Simulation summary

Cl6HgKTl in P312
functional: DFT-PBEsol
elastic modulus C33: 13.25 GPa
elastic modulus C44: 5.80 GPa
ν (Hill average): 0.366
longitudinal sound speed in the polycrystalline material: 2.316 km s⁻¹
vt (polycrystal): 1.065 km s⁻¹
elastic Debye temperature θD: 114.6 K

Ir4Zn3Si in I4/mmm
functional: DFT-PBEsol
elastic modulus C33: 357.1 GPa
elastic modulus C44: 117.1 GPa
ν (Hill average): 0.313
longitudinal sound speed in the polycrystalline material: 5.039 km s⁻¹
vt (polycrystal): 2.630 km s⁻¹
elastic Debye temperature θD: 371.1 K

Ni2Ta3 in I4/mmm
functional: DFT-PBEsol
elastic modulus C33: 293.2 GPa
elastic modulus C44: 102.1 GPa
ν (Hill average): 0.370

CdSc4Ir2 in R-3m
functional: hybrid DFT (HSE06)
elastic modulus C33: 166.7 GPa
elastic modulus C44: 46.67 GPa
ν (Hill average): 0.366
longitudinal sound speed in the polycrystalline material: 4.452 km s⁻¹
vt (polycrystal): 2.049 km s⁻¹
elastic Debye temperature θD: 254.1 K

B2La2N2NiRh in P-4m2
functional: hybrid DFT (HSE06)
elastic modulus C33: 301.7 GPa
elastic modulus C44: 74.06 GPa
ν (Hill average): 0.292
longitudinal sound speed in the polycrystalline material: 6.052 km s⁻¹
vt (polycrystal): 3.279 km s⁻¹
elastic Debye temperature θD: 459.5 K

Mn8Ge in I4/mmm
functional: DFT-PBEsol
elastic modulus C33: 360.5 GPa
elastic modulus C44: 182.1 GPa
ν (Hill average): 0.322
longitudinal sound speed in the polycrystalline material: 6.896 km s⁻¹
vt (polycrystal): 3.533 km s⁻¹
elastic Debye temperature θD: 534.3 K

In3Rh4Sc in R-3m
functional: DFT (r2SCAN)
elastic modulus C33: 297.0 GPa
elastic modulus C44: 50.88 GPa
ν (Hill average): 0.341
longitudinal sound speed in the polycrystalline material: 4.943 km s⁻¹
vt (polycrystal): 2.430 km s⁻¹
elastic Debye temperature θD: 319.8 K

NbV5 in P-3m1
functional: DFT-PBEsol
elastic modulus C33: 227.2 GPa
elastic modulus C44: 57.58 GPa
ν (Hill average): 0.401
longitudinal sound speed in the polycrystalline material: 5.928 km s⁻¹
vt (polycrystal): 2.416 km s⁻¹
elastic Debye temperature θD: 339.9 K

AlHfN in P4/nmm
functional: DFT (r2SCAN)
elastic modulus C33: 148.2 GPa
elastic modulus C44: 82.02 GPa
ν (Hill average): 0.235
longitudinal sound speed in the polycrystalline material: 5.492 km s⁻¹
vt (polycrystal): 3.231 km s⁻¹
elastic Debye temperature θD: 450.4 K

Cr8Hf2TaV in P-4m2
functional: DFT-PBEsol
elastic modulus C33: 332.4 GPa
elastic modulus C44: 90.42 GPa
ν (Hill average): 0.335
longitudinal sound speed in the polycrystalline material: 5.768 km s⁻¹
vt (polycrystal): 2.874 km s⁻¹
elastic Debye temperature θD: 402.6 K

Al3O2Y6 in I4/mmm, at the lattice parameters of Y6In3O2
functional: DFT-PBEsol
elastic modulus C33: 81.40 GPa
elastic modulus C44: 21.96 GPa
ν (Hill average): 0.281
longitudinal sound speed in the polycrystalline material: 4.864 km s⁻¹
vt (polycrystal): 2.685 km s⁻¹
elastic Debye temperature θD: 309.7 K

BaCoGe2Pb in I4mm
functional: DFT-PBEsol
elastic modulus C33: 123.8 GPa
elastic modulus C44: 34.51 GPa
ν (Hill average): 0.276
longitudinal sound speed in the polycrystalline material: 3.906 km s⁻¹
vt (polycrystal): 2.173 km s⁻¹
elastic Debye temperature θD: 257.9 K

O6S2Sc6Se in P-31m
functional: DFT-PBEsol
elastic modulus C33: 242.4 GPa
elastic modulus C44: 92.62 GPa
ν (Hill average): 0.275
longitudinal sound speed in the polycrystalline material: 7.698 km s⁻¹
vt (polycrystal): 4.286 km s⁻¹
elastic Debye temperature θD: 596.1 K

ZnPbO3 in R32
functional: DFT (LDA)
elastic modulus C33: 190.9 GPa
elastic modulus C44: 45.28 GPa
ν (Hill average): 0.357
longitudinal sound speed in the polycrystalline material: 5.080 km s⁻¹
vt (polycrystal): 2.393 km s⁻¹
elastic Debye temperature θD: 349.3 K

BiCaCs in P4/nmm, under 3 GPa pressure
functional: SG4
elastic modulus C33: 44.72 GPa
elastic modulus C44: 2.76 GPa
ν (Hill average): 0.380
longitudinal sound speed in the polycrystalline material: 2.678 km s⁻¹
vt (polycrystal): 1.180 km s⁻¹
elastic Debye temperature θD: 117.3 K

ordered Cd0.2Mg0.8S0.4Se0.6 in I-4m2
functional: DFT-PBEsol
elastic modulus C33: 60.53 GPa
elastic modulus C44: 24.00 GPa
ν (Hill average): 0.362
longitudinal sound speed in the polycrystalline material: 4.675 km s⁻¹
vt (polycrystal): 2.177 km s⁻¹
elastic Debye temperature θD: 249.5 K

Bi2LaLu in P4/mmm
functional: DFT (r2SCAN)
elastic modulus C33: 131.7 GPa
elastic modulus C44: 22.67 GPa
ν (Hill average): 0.246
longitudinal sound speed in the polycrystalline material: 3.301 km s⁻¹
vt (polycrystal): 1.917 km s⁻¹
elastic Debye temperature θD: 196.3 K

PdRu3Ti8 in P4/mmm
functional: DFT (r2SCAN)
elastic modulus C33: 239.2 GPa
elastic modulus C44: 81.79 GPa
ν (Hill average): 0.289
longitudinal sound speed in the polycrystalline material: 6.221 km s⁻¹
vt (polycrystal): 3.386 km s⁻¹
elastic Debye temperature θD: 452.6 K

NbMoAl6 in P4/mmm
functional: DFT-PBEsol
elastic modulus C33: 276.5 GPa
elastic modulus C44: 104.3 GPa
ν (Hill average): 0.238
longitudinal sound speed in the polycrystalline material: 7.351 km s⁻¹
vt (polycrystal): 4.312 km s⁻¹
elastic Debye temperature θD: 574.1 K

Br4Cs2I2S in I4/mmm
functional: DFT-PBEsol
elastic modulus C33: 11.56 GPa
elastic modulus C44: 8.40 GPa
ν (Hill average): 0.315
longitudinal sound speed in the polycrystalline material: 2.035 km s⁻¹
vt (polycrystal): 1.058 km s⁻¹
elastic Debye temperature θD: 108.0 K

Au4HfSc5 in P4/mmm
functional: DFT-PBEsol
elastic modulus C33: 135.5 GPa
elastic modulus C44: 57.02 GPa
ν (Hill average): 0.320
longitudinal sound speed in the polycrystalline material: 4.004 km s⁻¹
vt (polycrystal): 2.059 km s⁻¹
elastic Debye temperature θD: 254.8 K

Hf4Ni3 in P6/mmm
functional: DFT (r2SCAN)
elastic modulus C33: 237.3 GPa
elastic modulus C44: 44.90 GPa
ν (Hill average): 0.308
longitudinal sound speed in the polycrystalline material: 4.279 km s⁻¹
vt (polycrystal): 2.253 km s⁻¹
elastic Debye temperature θD: 296.2 K

Ga5MgNi in P4/mmm
functional: DFT (r2SCAN)
elastic modulus C33: 111.3 GPa
elastic modulus C44: 3.46 GPa
ν (Hill average): 0.421

BaCaHP in P6_3mc
functional: optB88-vdW
elastic modulus C33: 32.53 GPa
elastic modulus C44: 24.15 GPa
ν (Hill average): 0.296
longitudinal sound speed in the polycrystalline material: 4.174 km s⁻¹
vt (polycrystal): 2.248 km s⁻¹
elastic Debye temperature θD: 249.4 K